DFT results

At the ωB97X-D3(BJ) level, gaseous Ta(NH2)3 (name: triamidotantalum) shows a Hirshfeld charge on Ta of 0.35 e and a charge on each amido ligand (Hirshfeld) of -0.11 e.
At the ωB97X-D3(BJ) level, gaseous Ta(SiMe3)Cl4⁺ (doublet, rearranged, cation of: tetrachloro(trimethylsilyl)tantalum) shows a Hirshfeld charge on Ta of 0.61 e, a least positive Hirshfeld charge at a single Cl center of -0.06 e, a most positive Hirshfeld charge on a single Cl atom of 0.05 e, a Hirshfeld spin density on Ta of 0.78, a lowest Hirshfeld spin population on a single Cl atom of 0.03 and a max. Hirshfeld spin on any one Cl atom of 0.06.
According to ωB97X-D3(BJ), gaseous TaCl2(NH2)⁻ (doublet, anion of: amidodichlorotantalum) (remark: a ground state's spin is unsure) has a Hirshfeld charge on Ta of -0.08 e, a net charge on each Cl atom from Hirshfeld population analysis of -0.33 e, a q_Hirshfeld(NH2 ligand) of -0.26 e, a Hirshfeld spin density on Ta of 0.90, a Hirshfeld spin population on each Cl atom of 0.02 and a Hirshfeld N_α − N_β for the amido ligand of 0.06.
At the ωB97X-D3(BJ) level, gaseous TaO(OMe)⁻ (doublet, anion of: methoxooxotantalum) shows a Hirshfeld charge on Ta of -0.15 e, a Hirshfeld charge of the lone O atom attached to the central Ta atom of -0.53 e, a Hirshfeld charge of the OMe group of -0.32 e, a Hirshfeld spin density on Ta of 0.99, a spin population (Hirshfeld) of the terminal oxygen attached to the central tantalum of -0.01 and a Hirshfeld α − β electron population of the CH3O fragment of 0.02.
According to ωB97X-D3(BJ), gaseous TaMeCl3⁻ (triplet, anion of: trichloro(methyl)tantalum) (remark: a ground state's spin is unsure) has a Hirshfeld charge on Ta of 0.33 e, a Hirshfeld fragment charge of the CH3 ligand of -0.29 e, a net charge on each Cl atom from Hirshfeld population analysis of -0.34 e, a Hirshfeld spin density on Ta of 1.60, a Hirshfeld-partitioned spin population of the methyl fragment of 0.08 and a Hirshfeld spin population on each Cl atom of 0.10.
At the ωB97X-D3(BJ) level, gaseous Ta(NtBu)Cl3⁺ (doublet, cation of: (tert-butylimido)trichlorotantalum) shows a Hirshfeld charge on Ta of 0.75 e, a net Hirshfeld charge on the t-butylimido ligand of 0.28 e, a least positive Hirshfeld charge at a single Cl center of -0.01 e, a most positive Hirshfeld charge on a single Cl atom of 0.01 e, a Hirshfeld spin density on Ta of 0.11 and a NtBu spin population (Hirshfeld) of 0.81.
At the ωB97X-D3(BJ) level, gaseous TaF5(C2H4)⁺ (doublet, in loosely held pieces, cation of: (ethylene)pentafluorotantalum) (remark: DFT may falsely share the charge between the ion's pieces) shows a Hirshfeld charge on Ta of 1.10 e, a least positive Hirshfeld charge at a single F center of -0.18 e, a most positive Hirshfeld charge on a single F atom of -0.16 e, a Hirshfeld spin density on Ta of 0.01, a lowest Hirshfeld spin population on a single F atom of 0.00 and a max. Hirshfeld spin on any one F atom of 0.09.
At the ωB97X-D3(BJ) level, gaseous TaHF (name: fluorohydridotantalum) (remark: a ground state's spin is unsure) shows a Hirshfeld charge on Ta of 0.41 e, a Hirshfeld charge on H of -0.17 e, a Hirshfeld charge on F of -0.23 e, a Hirshfeld spin density on Ta of 2.94, a Hirshfeld spin density on H of 0.04 and a Hirshfeld spin density on F of 0.03.
At the ωB97X-D3(BJ) level, gaseous TaF5(AsH3)⁻ (doublet, anion of: (arsine)pentafluorotantalum) shows a Hirshfeld charge on Ta of 0.51 e, a least positive Hirshfeld charge at a single F center of -0.36 e, a most positive Hirshfeld charge on a single F atom of -0.29 e, a Hirshfeld charge on the arsine ligand of 0.10 e, a Hirshfeld spin density on Ta of 0.69 and a lowest Hirshfeld spin population on a single F atom of 0.01.
At the ωB97X-D3(BJ) level, gaseous Ta(SiH3)Cl4⁺ (doublet, rearranged, cation of: tetrachloro(silyl)tantalum) shows a Hirshfeld charge on Ta of 0.63 e, a least positive Hirshfeld charge at a single Cl center of -0.07 e, a most positive Hirshfeld charge on a single Cl atom of 0.07 e, a Hirshfeld spin density on Ta of 0.78, a lowest Hirshfeld spin population on a single Cl atom of 0.01 and a max. Hirshfeld spin on any one Cl atom of 0.11.
According to ωB97X-D3(BJ), gaseous TaCl4(NEtMe)⁺ (doublet, cation of: tetrachloro(ethylmethylamido)tantalum) (remark: the ion is at best metastable) has a Hirshfeld charge on Ta of 0.66 e, a least positive Hirshfeld charge at a single Cl center of -0.07 e, a most positive Hirshfeld charge on a single Cl atom of 0.00 e, a Hirshfeld group charge of the methylethylamido (NMeEt) ligand of 0.48 e, a Hirshfeld spin density on Ta of -0.01 and a lowest Hirshfeld spin population on a single Cl atom of 0.00.
At the ωB97X-D3(BJ) level, gaseous Ta(SH)4 (name: tetrakis(sulfanyl)tantalum) shows a Hirshfeld charge on Ta of 0.41 e, a least positive Hirshfeld charge on one sulfanyl ligand of -0.11 e, a most positive Hirshfeld charge on one sulfanyl ligand of -0.10 e, a Hirshfeld spin density on Ta of 0.77, a lowest Hirshfeld spin population on one sulfanyl ligand of 0.05 and a highest Hirshfeld spin population on one sulfanyl ligand of 0.06.
According to ωB97X-D3(BJ), gaseous TaOCl3⁺ (doublet, cation of: trichlorooxotantalum) has a Hirshfeld charge on Ta of 0.86 e, a Hirshfeld charge on O of -0.07 e, a least positive Hirshfeld charge at a single Cl center of 0.06 e, a most positive Hirshfeld charge on a single Cl atom of 0.09 e, a Hirshfeld spin density on Ta of 0.02 and a Hirshfeld spin density on O of 0.89.
At the ωB97X-D3(BJ) level, gaseous TaH2F2⁺ (singlet, cation of: difluorodihydridotantalum) shows a Hirshfeld charge on Ta of 1.24 e, a net charge on each H atom from Hirshfeld population analysis of -0.03 e and a net charge on each F atom from Hirshfeld population analysis of -0.09 e.
According to ωB97X-D3(BJ), gaseous TaH2Cl⁺ (doublet, cation of: chlorodihydridotantalum) has a Hirshfeld charge on Ta of 1.01 e, a net charge on each H atom from Hirshfeld population analysis of -0.06 e, a Hirshfeld charge on Cl of 0.10 e, a Hirshfeld spin density on Ta of 0.98, a Hirshfeld spin population on each H atom of 0.00 and a Hirshfeld spin density on Cl of 0.01.
According to ωB97X-D3(BJ), gaseous Ta(SiCl3)Cl4 (name: tetrachloro(trichlorosilyl)tantalum) has a Hirshfeld charge on Ta of 0.47 e, a Hirshfeld charge on the trichlorosilyl ligand of -0.02 e, a lowest Hirshfeld charge on a terminal Cl atom bonded to the central Ta of -0.13 e and a highest Hirshfeld (stockholder) charge on a single-atom chlorine ligand of the tantalum center of -0.08 e.
According to ωB97X-D3(BJ), gaseous Ta(NMe2)⁺ (quartet, cation of: (dimethylamido)tantalum) (remark: a ground state's spin is unsure) has a Hirshfeld charge on Ta of 0.79 e, a Hirshfeld partial charge of the N(CH3)2 ligand of 0.21 e, a Hirshfeld spin density on Ta of 2.91 and a spin population (Hirshfeld) on N(CH3)2 of 0.09.
According to ωB97X-D3(BJ), gaseous Ta(O)Me (name: methyloxotantalum) has a Hirshfeld charge on Ta of 0.50 e, a Hirshfeld charge on O of -0.38 e and a Hirshfeld fragment charge of the CH3 ligand of -0.12 e.
According to ωB97X-D3(BJ), gaseous Ta(NtBu)H2⁺ (singlet, cation of: (tert-butylimido)dihydridotantalum) has a Hirshfeld charge on Ta of 1.06 e, a net Hirshfeld charge on the t-butylimido ligand of 0.08 e and a net Hirshfeld charge on each monatomic H ligand of the central Ta of -0.07 e.
At the ωB97X-D3(BJ) level, gaseous TaCl5(py)⁻ (doublet, anion of: pentachloro(pyridine)tantalum) shows a Hirshfeld charge on Ta of 0.40 e, a least positive Hirshfeld charge at a single Cl center of -0.33 e, a most positive Hirshfeld charge on a single Cl atom of -0.26 e, a Hirshfeld charge on the pyridine ligand of 0.07 e, a Hirshfeld spin density on Ta of 0.75 and a lowest Hirshfeld spin population on a single Cl atom of 0.00.
At the ωB97X-D3(BJ) level, gaseous TaF5(NMe3)⁺ (doublet, in loosely held pieces, cation of: pentafluoro(trimethylamine)tantalum) shows a Hirshfeld charge on Ta of 1.06 e, a least positive Hirshfeld charge at a single F center of -0.25 e, a most positive Hirshfeld charge on a single F atom of -0.18 e, a Hirshfeld spin density on Ta of 0.00 and a Hirshfeld spin population on each F atom of 0.00.
According to ωB97X-D3(BJ), gaseous Ta(tBu)F4⁺ (doublet, cation of: (tert-butyl)tetrafluorotantalum) has a Hirshfeld charge on Ta of 1.13 e, a Hirshfeld charge of the tBu ligand of 0.40 e, a least positive Hirshfeld charge at a single F center of -0.14 e, a most positive Hirshfeld charge on a single F atom of -0.13 e, a Hirshfeld spin density on Ta of 0.17 and a Hirshfeld spin population on the tert-butyl ligand of 0.77.
According to ωB97X-D3(BJ), gaseous TaCl5(NHMe2) (name: pentachloro(dimethylamine)tantalum) has a Hirshfeld charge on Ta of 0.56 e, a least positive Hirshfeld charge at a single Cl center of -0.18 e, a most positive Hirshfeld charge on a single Cl atom of -0.11 e and a Hirshfeld charge on the dimethylamine ligand of 0.23 e.
According to ωB97X-D3(BJ), gaseous Ta(SH)2 (name: bis(sulfanyl)tantalum) (remark: a ground state's spin is unsure) has a Hirshfeld charge on Ta of 0.22 e, a charge per SH group (Hirshfeld) of -0.11 e, a Hirshfeld spin density on Ta of 0.99 and a Hirshfeld spin population on each sulfanyl ligand of 0.01.
At the ωB97X-D3(BJ) level, gaseous Ta(O)Me⁺ (doublet, cation of: methyloxotantalum) shows a Hirshfeld charge on Ta of 1.18 e, a Hirshfeld charge on O of -0.25 e, a Hirshfeld fragment charge of the CH3 ligand of 0.07 e, a Hirshfeld spin density on Ta of 1.00, a Hirshfeld spin density on O of -0.02 and a Hirshfeld-partitioned spin population of the methyl fragment of 0.02.
According to ωB97X-D3(BJ), gaseous TaOCl (name: chlorooxotantalum) (remark: a ground state's spin is unsure; lacks the spin-orbit correction) has a Hirshfeld charge on Ta of 0.53 e, a Hirshfeld charge on O of -0.37 e and a Hirshfeld charge on Cl of -0.15 e.
At the ωB97X-D3(BJ) level, gaseous Ta(tBu)Cl4 (name: (tert-butyl)tetrachlorotantalum) shows a Hirshfeld charge on Ta of 0.63 e, a Hirshfeld charge of the tBu ligand of -0.02 e, a least positive Hirshfeld charge at a single Cl center of -0.16 e and a most positive Hirshfeld charge on a single Cl atom of -0.15 e.
According to ωB97X-D3(BJ), gaseous Ta(SiMe3)Cl4 (name: tetrachloro(trimethylsilyl)tantalum) has a Hirshfeld charge on Ta of 0.50 e, a Hirshfeld charge on the trimethylsilyl ligand of 0.01 e, a least positive Hirshfeld charge at a single Cl center of -0.13 e and a most positive Hirshfeld charge on a single Cl atom of -0.12 e.
According to ωB97X-D3(BJ), gaseous TaCl2(NH2)⁺ (doublet, cation of: amidodichlorotantalum) has a Hirshfeld charge on Ta of 0.85 e, a net charge on each Cl atom from Hirshfeld population analysis of 0.02 e, a q_Hirshfeld(NH2 ligand) of 0.11 e, a Hirshfeld spin density on Ta of 0.99, a Hirshfeld spin population on each Cl atom of 0.01 and a Hirshfeld N_α − N_β for the amido ligand of -0.01.
According to ωB97X-D3(BJ), gaseous TaF4(OiPr)⁻ (doublet, anion of: tetrafluoro(isopropoxo)tantalum) has a Hirshfeld charge on Ta of 0.61 e, a net charge on each F atom from Hirshfeld population analysis of -0.32 e, a Hirshfeld charge of the isopropoxy group of -0.34 e, a Hirshfeld spin density on Ta of 0.83, a lowest Hirshfeld spin population on a single F atom of 0.01 and a max. Hirshfeld spin on any one F atom of 0.04.
At the ωB97X-D3(BJ) level, gaseous TaCl(OH)⁺ (triplet, cation of: chloro(hydroxo)tantalum) shows a Hirshfeld charge on Ta of 0.98 e, a Hirshfeld charge on Cl of 0.00 e, a Hirshfeld charge on the OH ligand of 0.02 e, a Hirshfeld spin density on Ta of 1.93, a Hirshfeld spin density on Cl of 0.05 and an OH ligand Hirshfeld spin population of 0.02.
According to ωB97X-D3(BJ), gaseous TaI4⁺ (singlet, cation of: tantalum tetraiodide) has a Hirshfeld charge on Ta of 0.39 e and a net charge on each I atom from Hirshfeld population analysis of 0.15 e.